[DFT-r2SCAN] AlHfNTi2 (#123): Fermi-level DOS projected onto Hf 5d orbitals (per eV per Hf atom) = 0.47, Fermi-level DOS projected onto Ti 3d orbitals (per eV per Ti atom) = 0.92, Fermi-level DOS projected onto Al 3p orbitals (per eV per Al atom) = 0.11, Fermi-level DOS projected onto N 2p orbitals (per eV per N atom) = 0.051
[DFT-r2SCAN] CoInZr (#51): Fermi-level DOS projected onto Zr 4d orbitals (per eV per Zr atom) = 0.49, Fermi-level DOS projected onto Co 3d orbitals (per eV per Co atom) = 0.67, Fermi-level DOS projected onto In 5s orbitals (per eV per In atom) = 0.018, Fermi-level DOS projected onto In 5p orbitals (per eV per In atom) = 0.29
[DFT-r2SCAN] CoNaSe3V (#11): Fermi-level DOS projected onto Co 3d orbitals (per eV per Co atom) = 0.44, Fermi-level DOS projected onto V 3d orbitals (per eV per V atom) = 0.60, Fermi-level DOS projected onto Se 4p orbitals (per eV per Se atom) = 0.18
[DFT-r2SCAN] Ag2PdZn5 (#139): Fermi-level DOS projected onto Pd 4d orbitals (per eV per Pd atom) = 0.18, Fermi-level DOS projected onto Ag 4d orbitals (per eV per Ag atom) = 0.036, Fermi-level DOS projected onto Zn 3d orbitals (per eV per Zn atom) = 0.005
[DFT-r2SCAN] Au2BaNi3 (#191): Fermi-level DOS projected onto Ba 5d orbitals (per eV per Ba atom) = 0.15, Fermi-level DOS projected onto Ni 3d orbitals (per eV per Ni atom) = 1.07, Fermi-level DOS projected onto Au 5d orbitals (per eV per Au atom) = 0.10
[DFT-r2SCAN] La5InGe2 (I4/mcm): Fermi-level DOS projected onto La 5d orbitals (per eV per La atom) = 0.97, Fermi-level DOS projected onto La 4f orbitals (per eV per La atom) = 0.085, Fermi-level DOS projected onto In 5s orbitals (per eV per In atom) = 0.012, Fermi-level DOS projected onto In 5p orbitals (per eV per In atom) = 0.36, Fermi-level DOS projected onto Ge 4s orbitals (per eV per Ge atom) = 0.020, Fermi-level DOS projected onto Ge 4p orbitals (per eV per Ge atom) = 0.22
[DFT-r2SCAN] AgNSc3 (#74): Fermi-level DOS projected onto Sc 3d orbitals (per eV per Sc atom) = 1.14, Fermi-level DOS projected onto Ag 4d orbitals (per eV per Ag atom) = 0.063, Fermi-level DOS projected onto N 2p orbitals (per eV per N atom) = 0.038
[DFT-r2SCAN] CuPtZr (#107): Fermi-level DOS projected onto Zr 4d orbitals (per eV per Zr atom) = 0.60, Fermi-level DOS projected onto Pt 5d orbitals (per eV per Pt atom) = 0.16, Fermi-level DOS projected onto Cu 3d orbitals (per eV per Cu atom) = 0.037
[DFT-r2SCAN] AsNb (#62): Fermi-level DOS projected onto Nb 4d orbitals (per eV per Nb atom) = 0.57, Fermi-level DOS projected onto As 4s orbitals (per eV per As atom) = 0.011, Fermi-level DOS projected onto As 4p orbitals (per eV per As atom) = 0.11
[DFT-r2SCAN] Al6CuNi5 (#65): Fermi-level DOS projected onto Ni 3d orbitals (per eV per Ni atom) = 0.40, Fermi-level DOS projected onto Cu 3d orbitals (per eV per Cu atom) = 0.072, Fermi-level DOS projected onto Al 3p orbitals (per eV per Al atom) = 0.22
[DFT-r2SCAN] Cu6AuZn12 (R-3): Fermi-level DOS projected onto Cu 3d orbitals (per eV per Cu atom) = 0.059, Fermi-level DOS projected onto Au 5d orbitals (per eV per Au atom) = 0.050, Fermi-level DOS projected onto Zn 3d orbitals (per eV per Zn atom) = 0.005
[DFT-r2SCAN] Ba3Ga9Pt2 (#71): Fermi-level DOS projected onto Ba 5d orbitals (per eV per Ba atom) = 0.49, Fermi-level DOS projected onto Pt 5d orbitals (per eV per Pt atom) = 0.25, Fermi-level DOS projected onto Ga 4s orbitals (per eV per Ga atom) = 0.037, Fermi-level DOS projected onto Ga 4p orbitals (per eV per Ga atom) = 0.30
[DFT-r2SCAN] Cu2Ga3Zr (#65): Fermi-level DOS projected onto Zr 4d orbitals (per eV per Zr atom) = 0.74, Fermi-level DOS projected onto Cu 3d orbitals (per eV per Cu atom) = 0.12, Fermi-level DOS projected onto Ga 4s orbitals (per eV per Ga atom) = 0.036, Fermi-level DOS projected onto Ga 4p orbitals (per eV per Ga atom) = 0.23
[DFT-r2SCAN] Ta6W (#12): Fermi-level DOS projected onto Ta 5d orbitals (per eV per Ta atom) = 0.92, Fermi-level DOS projected onto W 5d orbitals (per eV per W atom) = 0.64
[DFT-r2SCAN] Y4InC2Bi (P-6m2): Fermi-level DOS projected onto Y 4d orbitals (per eV per Y atom) = 0.29, Fermi-level DOS projected onto In 5s orbitals (per eV per In atom) = 0.045, Fermi-level DOS projected onto In 5p orbitals (per eV per In atom) = 0.32, Fermi-level DOS projected onto C 2p orbitals (per eV per C atom) = 0.018, Fermi-level DOS projected onto Bi 6s orbitals (per eV per Bi atom) = 0.012, Fermi-level DOS projected onto Bi 6p orbitals (per eV per Bi atom) = 0.34
[DFT-r2SCAN] Ni2Zn3Sn2 (P63/mmc): Fermi-level DOS projected onto Ni 3d orbitals (per eV per Ni atom) = 0.29, Fermi-level DOS projected onto Zn 3d orbitals (per eV per Zn atom) = 0.007, Fermi-level DOS projected onto Sn 5s orbitals (per eV per Sn atom) = 0.048, Fermi-level DOS projected onto Sn 5p orbitals (per eV per Sn atom) = 0.30
[DFT-r2SCAN] CeIrSi3 (#107): Fermi-level DOS projected onto Ce 5d orbitals (per eV per Ce atom) = 0.19, Fermi-level DOS projected onto Ce 4f orbitals (per eV per Ce atom) = 0.71, Fermi-level DOS projected onto Ir 5d orbitals (per eV per Ir atom) = 0.18, Fermi-level DOS projected onto Si 3p orbitals (per eV per Si atom) = 0.13
[DFT-r2SCAN] N5Ti4V (#12): Fermi-level DOS projected onto Ti 3d orbitals (per eV per Ti atom) = 0.58, Fermi-level DOS projected onto V 3d orbitals (per eV per V atom) = 0.66, Fermi-level DOS projected onto N 2p orbitals (per eV per N atom) = 0.092
[DFT-r2SCAN] PtSi3Zr (#10): Fermi-level DOS projected onto Zr 4d orbitals (per eV per Zr atom) = 0.52, Fermi-level DOS projected onto Pt 5d orbitals (per eV per Pt atom) = 0.10, Fermi-level DOS projected onto Si 3p orbitals (per eV per Si atom) = 0.13
[DFT-r2SCAN] HgPdSm (#189): Fermi-level DOS projected onto Sm 5d orbitals (per eV per Sm atom) = 1.17, Fermi-level DOS projected onto Pd 4d orbitals (per eV per Pd atom) = 0.15, Fermi-level DOS projected onto Hg 5d orbitals (per eV per Hg atom) = 0.021
[DFT-r2SCAN] AuCuMgPd (#47): Fermi-level DOS projected onto Pd 4d orbitals (per eV per Pd atom) = 0.088, Fermi-level DOS projected onto Cu 3d orbitals (per eV per Cu atom) = 0.067, Fermi-level DOS projected onto Au 5d orbitals (per eV per Au atom) = 0.040
[DFT-r2SCAN] NiCd (Fd-3m): Fermi-level DOS projected onto Ni 3d orbitals (per eV per Ni atom) = 0.80, Fermi-level DOS projected onto Cd 4d orbitals (per eV per Cd atom) = 0.007
[DFT-r2SCAN] Cu5GaGe (#63): Fermi-level DOS projected onto Cu 3d orbitals (per eV per Cu atom) = 0.11, Fermi-level DOS projected onto Ga 4s orbitals (per eV per Ga atom) = 0.080, Fermi-level DOS projected onto Ga 4p orbitals (per eV per Ga atom) = 0.35, Fermi-level DOS projected onto Ge 4s orbitals (per eV per Ge atom) = 0.046, Fermi-level DOS projected onto Ge 4p orbitals (per eV per Ge atom) = 0.54
[DFT-r2SCAN] As4MnPt3Sr2 (#115): Fermi-level DOS projected onto Sr 4d orbitals (per eV per Sr atom) = 0.15, Fermi-level DOS projected onto Mn 3d orbitals (per eV per Mn atom) = 0.32, Fermi-level DOS projected onto Pt 5d orbitals (per eV per Pt atom) = 0.26, Fermi-level DOS projected onto As 4s orbitals (per eV per As atom) = 0.029, Fermi-level DOS projected onto As 4p orbitals (per eV per As atom) = 0.27
[DFT-r2SCAN] ScPt2Ge (Cmcm): Fermi-level DOS projected onto Sc 3d orbitals (per eV per Sc atom) = 0.31, Fermi-level DOS projected onto Pt 5d orbitals (per eV per Pt atom) = 0.18, Fermi-level DOS projected onto Ge 4s orbitals (per eV per Ge atom) = 0.025, Fermi-level DOS projected onto Ge 4p orbitals (per eV per Ge atom) = 0.29
[DFT-r2SCAN] Al2Ba (#227): Fermi-level DOS projected onto Ba 5d orbitals (per eV per Ba atom) = 0.51, Fermi-level DOS projected onto Al 3p orbitals (per eV per Al atom) = 0.41
[DFT-r2SCAN] CaCuMg2 (#63): Fermi-level DOS projected onto Ca 3d orbitals (per eV per Ca atom) = 0.62, Fermi-level DOS projected onto Cu 3d orbitals (per eV per Cu atom) = 0.049
[DFT-r2SCAN] Ac2GaSi (#11): Fermi-level DOS projected onto Ac 6d orbitals (per eV per Ac atom) = 0.57, Fermi-level DOS projected onto Ac 5f orbitals (per eV per Ac atom) = 0.068, Fermi-level DOS projected onto Ga 4s orbitals (per eV per Ga atom) = 0.011, Fermi-level DOS projected onto Ga 4p orbitals (per eV per Ga atom) = 0.19, Fermi-level DOS projected onto Si 3p orbitals (per eV per Si atom) = 0.13
[DFT-r2SCAN] Ba6RhAu2 (P21/c): Fermi-level DOS projected onto Ba 5d orbitals (per eV per Ba atom) = 0.68, Fermi-level DOS projected onto Rh 4d orbitals (per eV per Rh atom) = 0.12, Fermi-level DOS projected onto Au 5d orbitals (per eV per Au atom) = 0.021
[DFT-r2SCAN] Ca3Au2Zn (P4/mmm): Fermi-level DOS projected onto Ca 3d orbitals (per eV per Ca atom) = 0.68, Fermi-level DOS projected onto Au 5d orbitals (per eV per Au atom) = 0.052, Fermi-level DOS projected onto Zn 3d orbitals (per eV per Zn atom) = 0.006
[DFT-r2SCAN] MnCoZn (I4mm): Fermi-level DOS projected onto Mn 3d orbitals (per eV per Mn atom) = 0.35, Fermi-level DOS projected onto Co 3d orbitals (per eV per Co atom) = 0.55, Fermi-level DOS projected onto Zn 3d orbitals (per eV per Zn atom) = 0.016
[DFT-r2SCAN] PtRuTa2 (#12): Fermi-level DOS projected onto Ta 5d orbitals (per eV per Ta atom) = 0.82, Fermi-level DOS projected onto Ru 4d orbitals (per eV per Ru atom) = 0.52, Fermi-level DOS projected onto Pt 5d orbitals (per eV per Pt atom) = 0.21